Task: estimate the r2SCAN result for Zr3RuGa3Ge2 (space group P-62m).
Answer: formation energy -0.64 eV per atom

Task: estimate the r2SCAN+U result for Li2PaPuCl8 (space group P-1).
Answer: formation energy -2.17 eV per atom

Q: What does r2SCAN give for Ag1 Al7 La2 (space group P-4m2, #115)?
A: The formation energy is -0.42 eV per atom.

Q: What does r2SCAN+rVV10 give for Ag1 Cl6 H1 Rb2 (space group P2$_1$/c, #14)?
A: The formation energy is -1.27 eV per atom.

Q: What does r2SCAN give for Al1 Co1 Pu1 (space group Amm2, #38)?
A: The formation energy is -0.29 eV per atom.

Task: estimate the r2SCAN+rVV10 result for Ag(C$_2$H$_6$N$_2$S)(CN) (space group P-1, #2).
Answer: formation energy -0.07 eV per atom

Q: What does r2SCAN give for Co2N (space group Pbcn)?
A: The formation energy is 0.20 eV per atom.

Task: estimate the r2SCAN+U+rVV10 result for C$_6$H$_{18}$N$_2$O$_{10}$Te$_2$V$_2$ (space group P2$_1$/c, #14).
Answer: formation energy -0.79 eV per atom

Q: What does r2SCAN give for Ag1 Cu1 Se4 Sn1 (space group Imma, #74)?
A: The formation energy is -0.20 eV per atom.

Q: What does r2SCAN+rVV10 give for Br6 Cs2 Li1 Tm1 (space group Fm-3m, #225)?
A: The formation energy is -2.10 eV per atom.

Task: estimate the r2SCAN result for Mg1 Mo1 Pd6 (space group P4/mmm, #123).
Answer: formation energy -0.29 eV per atom

Task: estimate the r2SCAN result for Ga3 La1 Rh1 (space group I4mm, #107).
Answer: formation energy -0.77 eV per atom

Task: estimate the r2SCAN result for Ni1 Sn2 Ta6 (space group P-62m, #189).
Answer: formation energy -0.04 eV per atom

Q: What does r2SCAN give for ScGa (space group P4/mmm)?
A: The formation energy is -0.64 eV per atom.

Q: What does r2SCAN give for La4 Pt3 Zn1 (space group Pmm2, #25)?
A: The formation energy is -1.03 eV per atom.

Q: What does r2SCAN give for BiCuO2 (space group P63/mmc)?
A: The formation energy is -0.88 eV per atom.

Task: estimate the r2SCAN+U+rVV10 result for Br8 Co2 Rh1 (space group C2/m, #12).
Answer: formation energy -0.46 eV per atom

Q: What does r2SCAN give for K2LiAl3F12 (space group R-3m)?
A: The formation energy is -3.64 eV per atom.

Q: What does r2SCAN give for CmP3O9 (space group C2221)?
A: The formation energy is -2.67 eV per atom.

Q: What does r2SCAN give for Rh9 W2 Zn1 (space group P4/mmm, #123)?
A: The formation energy is -0.26 eV per atom.

Task: estimate the r2SCAN+rVV10 result for Cs1 Cu2 P2 Rb3 (space group Pm, #6).
Answer: formation energy -0.40 eV per atom

Q: What does r2SCAN give for Ag3 Sn2 Sr2 (space group C2/m, #12)?
A: The formation energy is -0.41 eV per atom.

Q: What does r2SCAN give for Cr1 Cu2 Pd9 (space group P4/mmm, #123)?
A: The formation energy is -0.09 eV per atom.

Task: estimate the r2SCAN result for K1 Li1 P2 Si1 (space group C2/m, #12).
Answer: formation energy -0.57 eV per atom